First-principles data

Compound, Space group, Case, Theory, Remark, Result
a-InZnO (In:Zn = 2:1), -, "O atom (bonded to 3 In and 1 Zn at 2.08 to 2.24 Å), defect-free, quenched sample 5", r2SCAN with semicore states, "such values missed their lab check; a learned potential made the glass; the sign means little, as η is near 1", ¹⁷O NMR quadrupolar coupling parameter C_Q -2.11 MHz
"Cl-doped ZnTe (F-43m, 5.6×10²⁰ cm⁻³, 3.12% of Te sites substituted)", -, "periodic array of neutral dopants, at the undoped r2SCAN+rVV10 lattice, no spin-orbit coupling", r²SCAN, not checked against measurements; its carriers are neither clearly free nor bound, doping-induced valence band edge shift (aligned at the host cores) -0.073 eV; unfolded weight at the valence band edge Ev 95 %; fraction of the valence band edge state on chlorine 0.5 %
a-InGaZnO (In:Ga:Zn = 3:1:1), -, "O atom (neighbours Zn at 1.89 Å (which has 4 O), In at 2.09 Å (5 O), In at 2.12 Å (5 O); 2.6 Å from the defect) at interstitial H (charge -1; as H on metal; nearest metals In at 1.9 Å, In at 2.0 Å, Zn at 2.7 Å, Ga at 2.9 Å and In at 3.4 Å)", HSE06 ΔSCF on r2SCAN geometries, "not checked against measurements; a learned potential made the glass; usually not the lowest form at this charge; without the cell's charged background, about 0.2 eV higher per unit of positive charge", O 1s XPS binding energy shift vs. the mean over O atoms in the defect-free film -1.21 eV
the reaction Al(CH3)3* → Al(CH3)2* + CH3* on Al/Ni-terminated NiAl(110) precovered with 3.0 Me-amd per nm², -, "1.64 nm² cell, Me-amd: N,N'-dimethylacetamidinate", optB88-vdW//rev-vdW-DF2, the same calculation in rev-vdW-DF2 missed its lab check on clean surfaces' barriers; the saddle has no imaginary mode on a rigid slab; it binds differently on the clean surface; the clean surface's cell may differ in width, "ETS(covered) − ETS(clean), both relative to the gas phase 1.45 eV"
Cr atom dissolved interstitially in amorphous Si3N4, -, "charge +3, mean over cells' lowest sites", r²SCAN, a learned potential made the glass; the guest binds to a flaw of the glass in some cells, Bader partial charge of chromium 1.64 e; total magnetization 3 Bohr magnetons
a-InGaZnO4 (cooling rate 3 K/ps), -, "O atom (bonded to 1 In and 3 Zn; 3.12 Å from the defect) at an O vacancy holding two H (charge 0; as two H on metals; the missing O was bonded to 2 In and 2 Zn; nearest metals In at 2.0 Å, Zn at 2.0 Å, Zn at 2.2 Å, In at 2.7 Å and Ga at 3.3 Å)", HSE06 on r2SCAN geometries, "such values missed their lab check; a learned potential made the glass; the sign means little, as η is near 1", ¹⁷O NMR quadrupolar coupling parameter C_Q -2.68 MHz
"mixed OH/H termination of Si0.5Ge0.5(100), with OH on the dimer Si and H on the dimer Ge, on alternate sides of the row", -, "etch step (*GeH)(*Si)2Si(OH) + HBr(g) → (*GeH)(*Si)SiBr(OH) + *SiH (HBr breaking the Si-Si back bond), at a site where one Si atom starts bonded to O at 1.66, Si at 2.35, Si at 2.37, Ge at 2.47 Å, 1.22 nm² cell", ωB97M-V//r2SCAN+rVV10, not checked against measurements; one random arrangement of the alloy; other bonds change too, reaction energy with the separated reactants as the zero of energy -0.65 eV
monoclinic As2Se3, P21/c, "interstitial Cr, with the pure elements as reservoirs", rev-vdW-DF2 with HSE06 band edges, a lower state may be missing; not checked against measurements, defect formation enthalpy with the Fermi energy at midgap 0.37 eV; lowest-formation-energy charge state at midgap 2 e
polar Pca2₁ orthorhombic ZrO2, -, "clamped to the polar phase's (101) plane at +1% biaxial strain, in its own lowest orientation", r²SCAN, not checked against measurements, energy relative to the polar orthorhombic Pca2_1 film -0.4 meV per formula unit
amorphous In2O3, -, "O atom (bonded to 4 In at 2.13 to 2.29 Å) (the lower in coupling of 2 such), defect-free, quenched sample 7", r2SCAN with semicore states, such values missed their lab check; a learned potential made the glass, ¹⁷O NMR quadrupolar coupling parameter C_Q -1.98 MHz
interstitial fluorine in amorphous indium gallium zinc oxide (In:Ga:Zn = 1:4:1), -, "at a site where it rests at charge -1 as a fluoride ion, with F bonded to Ga at 1.84 Å, Ga at 2.19 Å, Fermi level at the conduction band minimum, against ½F2", HISS, a learned potential made the glass; not checked against measurements; one site in one model; includes a lasting rearrangement of the glass, energy of formation for charge state -1 -3.71 eV
amorphous Ga-Zn oxide (Ga:Zn = 5:1), -, "Ga atom (bonded to 4 O; 2.31 Å from the defect) at interstitial H (charge +1; as a hydroxyl; nearest metals Ga at 2.3 Å, Ga at 2.5 Å, Zn at 2.6 Å, Ga at 2.6 Å and Zn at 3.1 Å)", r²SCAN, such values missed their lab check; a learned potential made the glass, C_Q(⁷¹Ga) -24.3 MHz; quadrupolar asymmetry parameter ηQ 0.56
transition state of the gas-phase abstraction Ni(Me-amd)2 + CH3 → Ni(CH3NC(CH2)NCH3)(Me-amd) + CH4, -, "doublet path; Me-amd: N,N'-dimethylacetamidinate", ωB97X-D3(BJ), -, C···H separation in the bond undergoing cleavage 1.30 Å; MBO of the breaking C–H bond 0.55; incipient C–H bond distance 1.39 Å; Mayer bond order (MBO) of the C–H bond being formed 0.50
"AlI3(ads) on (Al,Co)-terminated CoAl(110) with preadsorbed Al (14.3 nm⁻²)", -, 0.91 nm² cell, rev-vdW-DF2, -, "nearest-neighbour distance from adsorbate Al to surface Al 2.78 Å; shortest interfacial I–Al bond, adsorbate I to surface Al 2.69 Å; maximum Al-I bond length within the adsorbate 2.84 Å"
lone Fe ad-atom on Pd(100), -, -, transition-state theory on PBEsol, "the same calculation in r2SCAN+rVV10 missed its lab check on barriers; the prefactor is assumed, and may be tenfold off", "atomic exchange rate per path, adatom with surface atom, at 25 °C 19 s⁻¹; atomic exchange rate per path, adatom with surface atom, at 100 °C 3600 s⁻¹; atomic exchange rate per path, adatom with surface atom, at 250 °C 1.4e+06 s⁻¹; atomic exchange rate per path, adatom with surface atom, at 400 °C 3.9e+07 s⁻¹"
lone lead atom on a free-standing one-layer 1T-HfS2 membrane with one missing S atom in the top face, -, -, r2SCAN+rVV10, not checked against measurements, "ΔE‡ for downward passage through the sheet, relative to the landing site on the upper face 4.71 eV; energy barrier for penetration through the sheet from below, measured from the landing site 3.27 eV"